{"compound": "CrIrCo2", "space_group": "Cmcm", "method": "PET-OMat-S (machine-learned potential)", "bulk modulus [GPa]": 225}
{"compound": "SrBiO3", "space_group": "R-3", "method": "MACE-MPA-0 (machine-learned potential)", "bulk modulus [GPa]": 102}
{"compound": "Cs2V5O13", "space_group": "I4mm", "method": "r2SCAN+D3(BJ)-ATM", "largest spin moment on one atom [μB]": 0.603}
{"compound": "Cs2PbSbH", "space_group": "P2_1/m", "method": "PET-MAD-S 1.6 (machine-learned potential)", "bulk modulus [GPa]": 14}
{"compound": "Mn4Ir7Ge6", "space_group": "Im-3m", "system": "substitutional copper impurity at the iridium site (6-fold site), site fraction 1/14", "method": "PBEsol", "remark": "not the ground state", "density of states within about 0.4 eV of the Fermi level [states/eV per atom]": 0.571, "spin polarisation near the Fermi level [%]": 12.53, "net spin moment of the cell [μB]": 32.7, "largest spin moment on one atom [μB]": 3.770}
{"compound": "Zr5TiN6", "space_group": "P-3m1", "system": "neutral titanium-on-zirconium antisite defect (site 1 of 3), 36-atom supercell, elemental reference states", "method": "r2SCAN+D3(BJ)-ATM", "formation energy [eV]": 0.3}
{"compound": "Ru4Zn2GaGe", "space_group": "P4/mmm", "system": "substitutional silicon impurity at the germanium site, site fraction 1/4", "method": "rev-vdW-DF2", "remark": "doubtful: it includes the strain energy of another functional's geometry", "substitution energy [eV]": -0.7}
{"compound": "Nb5AlSn2", "space_group": "C2/c", "system": "Ta substituting for Nb (15-fold site), 1 in 20", "method": "r2SCAN+SOC", "remark": "doubtful: the cells may differ in a second way, such as a distortion that only some of them made, so their differences needn't come from the stated change", "density of states within about 0.4 eV of the Fermi level [states/eV per atom]": 0.566}